First-principles data

| Compound | Theory | ΔE$_{f}$ [eV atom⁻¹] |
|---|---|---|
| Heusler MgNi$_{2}$In | r2SCAN | -0.18 |